Calculated properties

Task: estimate the ωB97X-D3(BJ) result for the gas-phase silylation reaction MoCl4 + Si2Cl6 → Mo(SiCl3)Cl3 + SiCl4.
Answer: newly formed Mo–Si bond distance in product 1 2.43 angstrom, Mayer bond order (MBO) of the newly formed Mo–Si bond in the first product 1.02, Hirshfeld stockholder charge on the first product's molybdenum atom 0.49 e, d(Si–Cl) of the new bond in the second product 2.02 angstrom, Mayer bond order of the new Si-Cl bond in the second product 1.25 and net charge on Si in the second product from Hirshfeld population analysis 0.34 e